DFT results

Crystal & Space group & Case & Functional & Remark & Result \\
\hline
cubic Y$_{2}$O$_{3}$ & Ia$\bar{3}$, No. 206 & germanium-for-yttrium substitution paired with an aluminum-for-yttrium substitution (Ge$_{Y}$–Al$_{Y}$), charge +1, C1 symmetry, further mode above the host's phonon bands: the 2nd highest of 3, largest on an O with 1 Ge, 3 Y and 3 O as neighbours & r2SCAN & - & mode frequency (harmonic) 671 cm⁻¹ \\
amorphous In-Ga-Zn oxide (In:Ga:Zn = 3:2:1) & - & O atom (bonded to 1 In, 1 Ga and 1 Zn at 1.81 to 2.18 Å), defect-free, quenched sample 3 & LAK on r2SCAN geometries & such values missed their lab check; a learned potential made the glass & ¹⁷O NMR quadrupolar coupling parameter C_Q 2.46 MHz \\
rhombohedral Bi2Se3 & R-3m & interstitial P & r2SCAN+rVV10 with HSE06 band edges & a lower state may be missing; spin-orbit coupling matters here, and is left out; this method missed its lab check & (3+/+) charge transition level above the VBM 0.65 eV; (3+/+) charge transition level below the CBM 0.16 eV; (+/-) charge transition level above the VBM 0.66 eV; (+/-) charge transition level below the CBM 0.15 eV \\
Si–Ge bond cleavage in Si(OH)$_{2}$F-GeH$_{3}$ (a cluster model of SiGe) by F⁻ in aqueous solution & - & associative pathway, 3 additional explicit waters, etchant concentration 1 mol/L & ωB97M-V/SMD//B3LYP-D4 & this method missed its lab check; ωB97M-V's barriers for Ge and SiGe are far above those from measured etch rates & effective activation Gibbs energy at 25 °C (maximum rise above the lowest preceding minimum, reactants included) 30.8 kJ mol⁻¹; log10 of the Eyring rate constant per bond (s⁻¹) at 25 °C and 1 M etchant 7.4; per-bond log_10(k$_{TST}$/L mol⁻¹ s⁻¹) at 25 °C in the dilute limit 7.4 \\